Relaxed structures from a DFT study of these cases:
- S in place of one Ti atom 1.0 Å below the Si-terminated C49-TiSi2(021) surface; axes a < c < b
- S in place of one Ti atom 1.3 Å below the Si-terminated C49-TiSi2(021) surface; axes a < c < b
- S in place of one Ti atom 4.2 Å below the Si-terminated C49-TiSi2(021) surface; axes a < c < b
- S in place of one Ti atom 4.5 Å below the Si-terminated C49-TiSi2(021) surface; axes a < c < b

They can include metastable forms, forms that only their symmetry keeps from distorting, and reference structures, such as a clean host or a free molecule. Many lattices were held, and may come from another functional. Learned potentials proposed many of the starting structures, and made any amorphous part.

A slab (1 S, 48 Si and 23 Ti atoms), relaxed in rev-vdW-DF2 with the first 24 atoms held:
72
Lattice="9.3262 0 0 -3.2944 8.7249 0 0 0 25.3" pbc="T T F"
Si 5.663 0.383 5.5
Si 7.674 3.291 5.5
Si 0.358 6.2 5.5
Si 3.088 2.163 5.871
Si 5.099 5.072 5.871
Si -2.217 7.98 5.871
Ti 8.273 0.728 6.526
Ti 0.958 3.636 6.526
Ti 2.968 6.545 6.526
Ti 5.544 2.615 6.798
Ti -1.771 5.523 6.798
Ti 0.239 8.431 6.798
Si 1.403 1.179 7.454
Si 3.414 4.087 7.454
Si 5.425 6.996 7.454
Si 6.144 0.051 7.824
Si 8.154 2.959 7.824
Si 0.839 5.868 7.824
Si 4.296 1.328 8.66
Si 6.307 4.237 8.66
Si -1.009 7.145 8.66
Si 9.037 0.2 9.031
Si 1.721 3.109 9.031
Si 3.732 6.017 9.031
Ti 6.914 1.673 9.693
Ti -0.403 4.577 9.701
Ti 1.603 7.483 9.693
Ti 2.176 0.643 10.015
Ti 4.188 3.554 10.015
Ti 6.19 6.466 10.011
Si 0.045 2.112 10.631
Si 2.062 5.028 10.631
Si 4.058 7.94 10.627
Si 4.791 0.986 10.998
Si 6.788 3.908 10.991
Si -0.532 6.811 10.991
Si 2.944 2.263 11.852
Si 4.965 5.167 11.881
Si -2.353 8.071 11.881
Si 7.665 1.151 12.207
Si 0.36 4.05 12.208
Si 2.358 6.964 12.207
Ti -1.784 5.532 12.845
Ti 5.557 2.611 12.864
Ti 0.247 8.421 12.864
Ti 4.824 7.411 13.111
Ti 0.801 1.581 13.158
Ti 2.825 4.509 13.158
Si 8.026 3.092 13.792
Si 0.669 5.941 13.792
Si 6.038 0.124 13.875
Si 3.46 1.907 14.161
Si 5.462 4.849 14.239
Si -1.88 7.72 14.239
Si 8.807 0.247 15.048
Si 1.624 3.176 14.979
Si 3.607 6.215 15.048
Si 6.36 2.159 15.381
Si 0.954 7.829 15.382
Si -1.071 5.039 15.506
Ti 2.201 0.669 15.983
Ti 4.173 3.521 15.982
Ti 6.04 6.57 16.071
Ti -0.495 2.539 16.263
Ti 1.471 5.383 16.263
Si 4.765 1.004 16.807
Si 6.664 3.948 17.027
Si -0.612 6.912 17.027
Si 1.863 3.01 17.303
Si 8.5 0.14 17.39
Si 3.597 6.543 17.39
S 6.191 0.019 18.182

A slab (1 S, 48 Si and 23 Ti atoms), relaxed in rev-vdW-DF2 with the first 24 atoms held:
72
Lattice="9.3262 0 0 -3.2944 8.7249 0 0 0 25.3" pbc="T T F"
Si 5.663 0.383 5.5
Si 7.674 3.291 5.5
Si 0.358 6.2 5.5
Si 3.088 2.163 5.871
Si 5.099 5.072 5.871
Si -2.217 7.98 5.871
Ti 8.273 0.728 6.526
Ti 0.958 3.636 6.526
Ti 2.968 6.545 6.526
Ti 5.544 2.615 6.798
Ti -1.771 5.523 6.798
Ti 0.239 8.431 6.798
Si 1.403 1.179 7.454
Si 3.414 4.087 7.454
Si 5.425 6.996 7.454
Si 6.144 0.051 7.824
Si 8.154 2.959 7.824
Si 0.839 5.868 7.824
Si 4.296 1.328 8.66
Si 6.307 4.237 8.66
Si -1.009 7.145 8.66
Si 9.037 0.2 9.031
Si 1.721 3.109 9.031
Si 3.732 6.017 9.031
Ti 6.913 1.672 9.692
Ti -0.405 4.577 9.701
Ti 1.605 7.485 9.692
Ti 2.18 0.648 10.013
Ti 4.185 3.551 10.009
Ti 6.192 6.463 10.007
Si 0.048 2.119 10.634
Si 2.054 5.024 10.636
Si 4.061 7.939 10.622
Si 4.789 0.993 10.998
Si 6.789 3.902 10.994
Si -0.525 6.807 10.994
Si 2.949 2.269 11.871
Si 4.956 5.159 11.866
Si -2.356 8.077 11.857
Si 7.672 1.151 12.203
Si 0.352 4.051 12.232
Si 2.36 6.958 12.209
Ti 5.561 2.605 12.869
Ti -1.783 5.518 12.855
Ti 0.262 8.422 12.859
Ti 0.802 1.587 13.15
Ti 2.823 4.516 13.15
Ti 4.831 7.404 13.103
Si 8.001 3.062 13.822
Si 0.673 5.966 13.817
Si 6.053 0.124 13.86
Si 3.493 1.893 14.2
Si 5.423 4.843 14.211
Si -1.868 7.731 14.182
Si 8.805 0.239 15.015
Si 1.644 3.189 15.009
Si 3.567 6.268 15.034
Si 1.005 7.908 15.429
Si 6.314 2.04 15.496
Si -1.033 5.001 15.491
Ti 2.139 0.662 15.931
Ti 4.16 3.555 15.991
Ti 6.14 6.526 15.999
Ti -0.468 2.492 16.313
Ti 1.49 5.46 16.371
Si -0.686 6.933 16.926
Si 4.588 1.071 16.978
Si 6.733 3.897 17.019
Si 8.976 0.066 17.313
Si 1.917 2.982 17.324
Si 4.035 5.908 17.361
S 2.292 6.583 18.348

A slab (1 S, 48 Si and 23 Ti atoms), relaxed in rev-vdW-DF2 with the first 24 atoms held:
72
Lattice="9.3262 0 0 -3.2944 8.7249 0 0 0 25.3" pbc="T T F"
Si 5.663 0.383 5.5
Si 7.674 3.291 5.5
Si 0.358 6.2 5.5
Si 3.088 2.163 5.871
Si 5.099 5.072 5.871
Si -2.217 7.98 5.871
Ti 8.273 0.728 6.526
Ti 0.958 3.636 6.526
Ti 2.968 6.545 6.526
Ti 5.544 2.615 6.798
Ti -1.771 5.523 6.798
Ti 0.239 8.431 6.798
Si 1.403 1.179 7.454
Si 3.414 4.087 7.454
Si 5.425 6.996 7.454
Si 6.144 0.051 7.824
Si 8.154 2.959 7.824
Si 0.839 5.868 7.824
Si 4.296 1.328 8.66
Si 6.307 4.237 8.66
Si -1.009 7.145 8.66
Si 9.037 0.2 9.031
Si 1.721 3.109 9.031
Si 3.732 6.017 9.031
Ti 6.913 1.668 9.692
Ti -0.401 4.576 9.701
Ti 1.609 7.485 9.692
Ti 2.176 0.649 10.013
Ti 4.183 3.552 10.013
Ti 6.194 6.463 10.004
Si 0.046 2.116 10.638
Si 2.058 5.026 10.638
Si 4.063 7.937 10.628
Si 4.783 0.992 10.993
Si 6.793 3.899 10.988
Si -0.521 6.81 10.988
Si 2.948 2.26 11.88
Si 4.968 5.168 11.866
Si -2.354 8.068 11.866
Si 7.669 1.149 12.21
Si 0.36 4.049 12.231
Si 2.361 6.961 12.21
Ti -1.771 5.522 12.838
Ti 5.557 2.601 12.851
Ti 0.256 8.424 12.851
Ti 4.831 7.406 13.124
Ti 0.79 1.566 13.156
Ti 2.835 4.524 13.156
Si 8 3.071 13.81
Si 0.68 5.972 13.81
Si 6.038 0.124 13.872
Si 3.518 1.866 14.21
Si 5.466 4.826 14.196
Si -1.857 7.723 14.196
Si 1.655 3.154 14.981
Si 8.789 0.224 15.057
Si 3.622 6.24 15.057
Si 6.303 2.05 15.463
Si -1.037 5.015 15.477
Si 1.036 7.92 15.463
Ti 2.164 0.639 15.961
Ti 4.188 3.567 15.961
Ti 6.161 6.487 16.037
Ti -0.488 2.543 16.25
Ti 1.47 5.375 16.25
Si 6.706 3.887 16.99
Si -0.541 6.895 16.99
Si 4.661 1.076 17.054
Si 1.94 2.957 17.294
Si 9.174 0.293 17.375
Si 3.694 5.856 17.375
S 5.349 7.048 18.297

A slab (1 S, 48 Si and 23 Ti atoms), relaxed in rev-vdW-DF2 with the first 24 atoms held:
72
Lattice="9.3262 0 0 -3.2944 8.7249 0 0 0 25.3" pbc="T T F"
Si 5.663 0.383 5.5
Si 7.674 3.291 5.5
Si 0.358 6.2 5.5
Si 3.088 2.163 5.871
Si 5.099 5.072 5.871
Si -2.217 7.98 5.871
Ti 8.273 0.728 6.526
Ti 0.958 3.636 6.526
Ti 2.968 6.545 6.526
Ti 5.544 2.615 6.798
Ti -1.771 5.523 6.798
Ti 0.239 8.431 6.798
Si 1.403 1.179 7.454
Si 3.414 4.087 7.454
Si 5.425 6.996 7.454
Si 6.144 0.051 7.824
Si 8.154 2.959 7.824
Si 0.839 5.868 7.824
Si 4.296 1.328 8.66
Si 6.307 4.237 8.66
Si -1.009 7.145 8.66
Si 9.037 0.2 9.031
Si 1.721 3.109 9.031
Si 3.732 6.017 9.031
Ti 6.908 1.666 9.697
Ti -0.401 4.579 9.699
Ti 1.608 7.487 9.699
Ti 2.171 0.647 10.003
Ti 4.187 3.556 10.002
Ti 6.197 6.462 10.017
Si 0.043 2.11 10.631
Si 2.069 5.027 10.634
Si 4.074 7.926 10.635
Si 4.769 0.994 10.996
Si 6.782 3.898 10.979
Si -0.526 6.824 10.982
Si 2.938 2.27 11.855
Si 4.988 5.144 11.92
Si -2.323 8.06 11.927
Si 7.662 1.142 12.208
Si 0.365 4.056 12.205
Si 2.361 6.961 12.217
Ti 5.524 2.63 12.839
Ti -1.766 5.518 12.809
Ti 0.209 8.434 12.856
Ti 0.795 1.608 13.134
Ti 2.818 4.515 13.149
Ti 4.828 7.403 13.143
Si 5.978 0.142 13.801
Si 7.982 3.057 13.777
Si 0.69 5.986 13.804
Si 3.448 1.911 14.184
Si 5.612 4.878 14.345
Si -1.868 7.549 14.359
Si 8.963 0.244 15.004
Si 1.578 3.212 14.977
Si 3.698 6.079 15.093
Si -1.034 5.006 15.334
Si 6.276 2.038 15.38
Si 1.018 7.933 15.469
Ti 2.119 0.693 15.995
Ti 4.127 3.564 15.985
Ti -0.58 2.564 16.236
Ti 1.406 5.448 16.27
Ti 3.524 8.364 16.274
Si 6.587 3.961 16.917
Si -0.849 6.973 16.928
Si 4.693 1.098 16.995
Si 9.16 0.134 17.329
Si 1.781 3.083 17.292
Si 4.298 6.115 17.39
S 6.581 5.925 18.026

A slab (1 S, 48 Si and 23 Ti atoms), relaxed in rev-vdW-DF2 with the first 24 atoms held:
72
Lattice="9.3262 0 0 -3.2944 8.7249 0 0 0 25.3" pbc="T T F"
Si 5.663 0.383 5.5
Si 7.674 3.291 5.5
Si 0.358 6.2 5.5
Si 3.088 2.163 5.871
Si 5.099 5.072 5.871
Si -2.217 7.98 5.871
Ti 8.273 0.728 6.526
Ti 0.958 3.636 6.526
Ti 2.968 6.545 6.526
Ti 5.544 2.615 6.798
Ti -1.771 5.523 6.798
Ti 0.239 8.431 6.798
Si 1.403 1.179 7.454
Si 3.414 4.087 7.454
Si 5.425 6.996 7.454
Si 6.144 0.051 7.824
Si 8.154 2.959 7.824
Si 0.839 5.868 7.824
Si 4.296 1.328 8.66
Si 6.307 4.237 8.66
Si -1.009 7.145 8.66
Si 9.037 0.2 9.031
Si 1.721 3.109 9.031
Si 3.732 6.017 9.031
Ti 6.914 1.664 9.691
Ti -0.403 4.579 9.702
Ti 1.609 7.487 9.697
Ti 2.174 0.643 10.005
Ti 4.186 3.557 10.004
Ti 6.198 6.461 10.019
Si 0.053 2.112 10.631
Si 2.064 5.025 10.63
Si 4.073 7.922 10.632
Si 4.779 0.993 10.992
Si 6.785 3.898 10.979
Si -0.523 6.821 10.986
Si 2.947 2.264 11.859
Si 4.993 5.133 11.937
Si -2.32 8.057 11.931
Si 7.674 1.139 12.208
Si 0.356 4.061 12.213
Si 2.353 6.954 12.218
Ti 5.545 2.623 12.837
Ti -1.766 5.514 12.822
Ti 0.223 8.442 12.855
Ti 0.806 1.597 13.137
Ti 2.797 4.504 13.143
Ti 4.836 7.399 13.134
Si 6.004 0.137 13.774
Si 8.014 3.043 13.764
Si 0.672 5.986 13.829
Si 3.486 1.91 14.188
Si 5.644 4.853 14.358
Si -1.82 7.56 14.361
Si 1.624 3.179 14.992
Si 3.715 6.049 15
Si 9.002 0.19 15.055
Si 6.308 2.053 15.391
Si -1.152 5.009 15.414
Si 1.022 7.949 15.446
Ti 2.16 0.717 16.017
Ti 4.142 3.57 16.018
Ti -0.554 2.542 16.232
Ti 1.494 5.431 16.249
Ti 3.495 8.3 16.257
Si -0.59 6.819 16.85
Si 4.75 1.093 17.005
Si 6.59 3.849 16.98
Si 1.798 3.061 17.316
Si 3.901 5.937 17.317
Si 9.031 0.182 17.412
S -1.621 8.19 18.21

A slab (1 S, 48 Si and 23 Ti atoms), relaxed in rev-vdW-DF2 with the first 24 atoms held:
72
Lattice="9.3262 0 0 -3.2944 8.7249 0 0 0 25.3" pbc="T T F"
Si 5.663 0.383 5.5
Si 7.674 3.291 5.5
Si 0.358 6.2 5.5
Si 3.088 2.163 5.871
Si 5.099 5.072 5.871
Si -2.217 7.98 5.871
Ti 8.273 0.728 6.526
Ti 0.958 3.636 6.526
Ti 2.968 6.545 6.526
Ti 5.544 2.615 6.798
Ti -1.771 5.523 6.798
Ti 0.239 8.431 6.798
Si 1.403 1.179 7.454
Si 3.414 4.087 7.454
Si 5.425 6.996 7.454
Si 6.144 0.051 7.824
Si 8.154 2.959 7.824
Si 0.839 5.868 7.824
Si 4.296 1.328 8.66
Si 6.307 4.237 8.66
Si -1.009 7.145 8.66
Si 9.037 0.2 9.031
Si 1.721 3.109 9.031
Si 3.732 6.017 9.031
Ti 6.922 1.666 9.702
Ti -0.412 4.583 9.699
Ti 1.613 7.478 9.702
Ti 2.176 0.636 10.017
Ti 4.195 3.556 10.018
Ti 6.197 6.462 10.011
Si 0.066 2.127 10.623
Si 2.055 5.003 10.623
Si 4.101 7.911 10.665
Si 4.787 0.988 10.975
Si 6.749 3.928 10.985
Si -0.565 6.841 10.985
Si 2.975 2.241 11.858
Si 4.962 5.282 11.956
Si -2.464 8.034 11.956
Si 7.719 1.182 12.196
Si 0.354 4.053 12.22
Si 2.349 6.903 12.197
Ti 5.58 2.607 12.841
Ti 0.259 8.4 12.84
Ti -1.743 5.503 12.851
Ti 0.874 1.596 13.138
Ti 2.837 4.435 13.138
Si 8.038 3.034 13.833
Si 0.727 5.95 13.833
S 4.249 7.807 13.821
Si 5.735 0.333 13.896
Si 3.485 1.889 14.208
Si 5.6 4.737 14.261
Si -1.728 7.63 14.26
Si 1.66 3.15 15.036
Si 9.134 0.231 15.052
Si 3.737 5.914 15.052
Si 6.342 2.106 15.541
Si -0.968 4.967 15.49
Si 0.995 7.864 15.54
Ti 2.222 0.666 16.092
Ti 4.183 3.503 16.092
Ti 6.238 6.433 16.148
Ti 3.531 8.304 16.204
Ti -0.494 2.467 16.267
Ti 1.538 5.407 16.266
Si 4.734 1.024 17.049
Si 6.78 3.958 17.084
Si -0.581 6.799 17.085
Si 9.161 0.083 17.366
Si 1.863 3.01 17.357
Si 3.884 5.941 17.366

A slab (1 S, 48 Si and 23 Ti atoms), relaxed in rev-vdW-DF2 with the first 24 atoms held:
72
Lattice="9.3262 0 0 -3.2944 8.7249 0 0 0 25.3" pbc="T T F"
Si 5.663 0.383 5.5
Si 7.674 3.291 5.5
Si 0.358 6.2 5.5
Si 3.088 2.163 5.871
Si 5.099 5.072 5.871
Si -2.217 7.98 5.871
Ti 8.273 0.728 6.526
Ti 0.958 3.636 6.526
Ti 2.968 6.545 6.526
Ti 5.544 2.615 6.798
Ti -1.771 5.523 6.798
Ti 0.239 8.431 6.798
Si 1.403 1.179 7.454
Si 3.414 4.087 7.454
Si 5.425 6.996 7.454
Si 6.144 0.051 7.824
Si 8.154 2.959 7.824
Si 0.839 5.868 7.824
Si 4.296 1.328 8.66
Si 6.307 4.237 8.66
Si -1.009 7.145 8.66
Si 9.037 0.2 9.031
Si 1.721 3.109 9.031
Si 3.732 6.017 9.031
Ti 6.911 1.678 9.707
Ti -0.421 4.589 9.706
Ti 1.598 7.484 9.707
Ti 2.176 0.65 10.016
Ti 4.182 3.552 10.016
Ti 6.192 6.465 9.992
Si 4.05 7.946 10.509
Si 0.068 2.127 10.623
Si 2.055 5.001 10.624
Si 4.773 0.999 11.015
Si 6.738 3.932 10.998
Si -0.571 6.849 10.998
Si 2.945 2.263 11.886
Si 4.949 5.248 11.91
Si -2.434 8.057 11.91
Si 7.655 1.351 12.209
Si 0.314 4.081 12.244
Si 2.167 6.903 12.209
S 4.155 7.874 12.822
Ti 5.512 2.644 12.899
Ti -1.796 5.54 12.872
Ti 0.2 8.45 12.899
Ti 0.793 1.628 13.161
Ti 2.778 4.5 13.161
Si 7.97 3.105 13.903
Si 0.637 5.989 13.903
Si 5.816 0.277 14.011
Si 3.424 1.931 14.24
Si 5.438 4.867 14.233
Si -1.906 7.735 14.233
Si 8.86 0.271 15.02
Si 1.574 3.21 15.045
Si 3.603 6.157 15.02
Si -1.096 5.056 15.527
Si 6.26 2.182 15.605
Si 0.896 7.914 15.605
Ti 2.067 0.723 16.044
Ti 4.075 3.628 16.044
Ti 6.076 6.545 16.092
Ti -0.565 2.564 16.341
Ti 1.422 5.439 16.341
Ti 3.436 8.37 16.394
Si 4.628 1.099 17.092
Si 6.66 4.057 17.133
Si -0.716 6.877 17.133
Si 9.138 0.191 17.354
Si 1.812 3.045 17.37
Si 3.776 5.925 17.354

A slab (1 S, 48 Si and 23 Ti atoms), relaxed in rev-vdW-DF2 with the first 24 atoms held:
72
Lattice="9.3262 0 0 -3.2944 8.7249 0 0 0 25.3" pbc="T T F"
Si 5.663 0.383 5.5
Si 7.674 3.291 5.5
Si 0.358 6.2 5.5
Si 3.088 2.163 5.871
Si 5.099 5.072 5.871
Si -2.217 7.98 5.871
Ti 8.273 0.728 6.526
Ti 0.958 3.636 6.526
Ti 2.968 6.545 6.526
Ti 5.544 2.615 6.798
Ti -1.771 5.523 6.798
Ti 0.239 8.431 6.798
Si 1.403 1.179 7.454
Si 3.414 4.087 7.454
Si 5.425 6.996 7.454
Si 6.144 0.051 7.824
Si 8.154 2.959 7.824
Si 0.839 5.868 7.824
Si 4.296 1.328 8.66
Si 6.307 4.237 8.66
Si -1.009 7.145 8.66
Si 9.037 0.2 9.031
Si 1.721 3.109 9.031
Si 3.732 6.017 9.031
Ti 6.884 1.681 9.688
Ti -0.425 4.599 9.688
Ti 1.605 7.487 9.683
Ti 2.173 0.647 9.993
Ti 4.176 3.561 9.993
Ti 6.186 6.469 9.993
Si 0.034 2.126 10.612
Si 2.042 5.025 10.609
Si 4.063 7.948 10.609
Si 6.76 3.923 10.973
Si 4.739 0.916 11.067
Si -0.467 6.877 11.067
Si 2.937 2.245 11.85
Si 4.921 5.194 11.843
Si -2.347 8.093 11.85
Si 2.33 6.986 12.15
Si 7.655 1.172 12.182
Si 0.323 4.058 12.182
Ti 5.534 2.652 12.824
Ti -1.811 5.519 12.824
Ti 0.761 1.623 13.137
Ti 2.784 4.558 13.119
Ti 4.761 7.418 13.119
Si 6.034 0.216 13.833
Si 7.978 3.081 13.803
Si 0.646 5.912 13.833
S 0.462 8.278 14.039
Si 3.39 1.975 14.123
Si -1.934 7.764 14.123
Si 5.446 4.831 14.195
Si 8.88 0.292 14.991
Si 1.58 3.222 14.991
Si 3.579 6.122 15.009
Si 6.252 2.101 15.441
Si -1.041 5.043 15.441
Ti 2.108 0.692 15.978
Ti 4.108 3.609 15.988
Ti 6.117 6.515 15.987
Ti -0.557 2.534 16.247
Si 0.957 7.935 16.316
Ti 1.461 5.379 16.357
Ti 3.526 8.367 16.357
Si 6.65 4 16.987
Si 4.791 1.334 17.229
Si -0.839 6.68 17.228
Si 9.212 0.146 17.306
Si 1.834 2.964 17.307
Si 3.871 5.921 17.312

A slab (1 S, 48 Si and 23 Ti atoms), relaxed in rev-vdW-DF2 with the first 24 atoms held:
72
Lattice="9.3262 0 0 -3.2944 8.7249 0 0 0 25.3" pbc="T T F"
Si 5.663 0.383 5.5
Si 7.674 3.291 5.5
Si 0.358 6.2 5.5
Si 3.088 2.163 5.871
Si 5.099 5.072 5.871
Si -2.217 7.98 5.871
Ti 8.273 0.728 6.526
Ti 0.958 3.636 6.526
Ti 2.968 6.545 6.526
Ti 5.544 2.615 6.798
Ti -1.771 5.523 6.798
Ti 0.239 8.431 6.798
Si 1.403 1.179 7.454
Si 3.414 4.087 7.454
Si 5.425 6.996 7.454
Si 6.144 0.051 7.824
Si 8.154 2.959 7.824
Si 0.839 5.868 7.824
Si 4.296 1.328 8.66
Si 6.307 4.237 8.66
Si -1.009 7.145 8.66
Si 9.037 0.2 9.031
Si 1.721 3.109 9.031
Si 3.732 6.017 9.031
Ti 6.897 1.674 9.702
Ti -0.422 4.617 9.721
Ti 1.614 7.483 9.666
Ti 2.171 0.656 9.995
Ti 4.177 3.548 10.021
Ti 6.188 6.465 10.003
Si 0.029 2.122 10.619
Si 2.05 5.022 10.627
Si 4.072 7.949 10.61
Si 4.745 0.892 11.046
Si 6.774 3.912 11.002
Si -0.551 6.949 10.988
Si -2.484 8.175 11.803
Si 2.982 2.172 11.944
Si 4.96 5.18 11.874
Si 7.634 1.164 12.231
Si 0.351 4.039 12.188
Si 2.401 6.985 12.162
Ti 5.511 2.598 12.873
Ti -1.758 5.55 12.881
Ti 2.839 4.488 13.12
Ti 4.792 7.42 13.146
Ti 0.767 1.619 13.176
S 0.133 7.526 13.222
Si 5.969 0.192 13.849
Si 7.978 3.071 13.834
Si 0.742 5.601 14.009
Si 5.482 4.807 14.222
Si -1.967 7.891 14.175
Si 3.499 1.724 14.273
Si 8.793 0.355 15.02
Si 3.61 6.093 15.014
Si 1.687 3.154 15.051
Si 6.264 2.148 15.493
Si -1.085 5.032 15.553
Si 0.925 8.033 15.844
Ti 4.116 3.618 16.029
Ti 6.118 6.558 15.984
Ti 2.033 0.74 16.131
Ti -0.559 2.569 16.302
Ti 3.427 8.356 16.303
Ti 1.457 5.442 16.394
Si 6.62 3.992 17.075
Si -0.739 6.874 17.101
Si 4.741 1.256 17.182
Si 9.079 0.151 17.337
Si 3.867 5.962 17.332
Si 1.816 3.06 17.379

A slab (1 S, 48 Si and 23 Ti atoms), relaxed in rev-vdW-DF2 with the first 24 atoms held:
72
Lattice="9.3262 0 0 -3.2944 8.7249 0 0 0 25.3" pbc="T T F"
Si 5.663 0.383 5.5
Si 7.674 3.291 5.5
Si 0.358 6.2 5.5
Si 3.088 2.163 5.871
Si 5.099 5.072 5.871
Si -2.217 7.98 5.871
Ti 8.273 0.728 6.526
Ti 0.958 3.636 6.526
Ti 2.968 6.545 6.526
Ti 5.544 2.615 6.798
Ti -1.771 5.523 6.798
Ti 0.239 8.431 6.798
Si 1.403 1.179 7.454
Si 3.414 4.087 7.454
Si 5.425 6.996 7.454
Si 6.144 0.051 7.824
Si 8.154 2.959 7.824
Si 0.839 5.868 7.824
Si 4.296 1.328 8.66
Si 6.307 4.237 8.66
Si -1.009 7.145 8.66
Si 9.037 0.2 9.031
Si 1.721 3.109 9.031
Si 3.732 6.017 9.031
Ti 6.892 1.68 9.689
Ti -0.421 4.592 9.689
Ti 1.608 7.485 9.683
Ti 2.177 0.644 9.994
Ti 4.172 3.564 9.996
Ti 6.182 6.471 9.996
Si 0.042 2.12 10.613
Si 2.05 5.037 10.614
Si 4.054 7.937 10.614
Si 4.737 0.905 11.046
Si 6.761 3.922 10.974
Si -0.457 6.882 11.046
Si 4.914 5.199 11.838
Si 2.953 2.222 11.863
Si -2.32 8.085 11.863
Si 7.67 1.147 12.188
Si 0.352 4.052 12.188
Si 2.224 7.059 12.244
Ti 5.515 2.618 12.819
Ti -1.785 5.549 12.819
Ti 2.801 4.508 13.129
Ti 4.814 7.42 13.129
Ti 0.797 1.598 13.153
Si 5.994 0.218 13.738
Si 0.629 5.949 13.738
Si 7.997 3.068 13.781
Si 3.425 1.86 14.163
Si 5.469 4.816 14.166
Si -1.814 7.772 14.163
Si 8.919 0.262 15.014
Si 1.621 3.196 15.015
Si 3.614 6.098 15.001
Si 6.294 2.13 15.383
Si -1.054 4.993 15.382
S 0.963 7.93 15.581
Ti 4.119 3.654 15.973
Ti 6.078 6.488 15.973
Ti 2.188 0.636 16.084
Ti 1.409 5.522 16.237
Ti 3.374 8.364 16.237
Ti -0.543 2.524 16.255
Si 6.666 3.988 17.007
Si 4.778 1.518 17.196
Si -1.018 6.623 17.198
Si 9.126 0.108 17.327
Si 1.839 3.057 17.327
Si 3.838 5.943 17.329
Si 0.864 7.998 17.933
